Calculated properties

[r2SCAN+D3(BJ)] InSnSe3 (P-31m), nanosheet, 2-layer-thick film: E_vac − E_VBM = 5.82 eV